Calculated properties

Compound & System & Theory & Outward normal displacement Δz of SiCl at 122.9 fs [Å] & Outward normal displacement Δz of SiCl at 157.04 fs [Å] \\
\hline
initially clean Si(100)-p(2×2) (asymmetric dimers) with 1.7 Cl/nm² added & recoil ejection of SiCl from the surface, 9.227 eV center-of-mass recoil of SiCl along the outward normal, with its Si atom 1.93 Å below the highest atom and 3 Si-Si bonds to the substrate, cell area 1.18 nm², T = 0 K, one trajectory & r2SCAN molecular dynamics & 3.55 & 4.02 \\